Within HSE06 hybrid DFT, IrAuSn$_4$ in P4/mmm is found to have a volume of 23.0 Å³ per atom.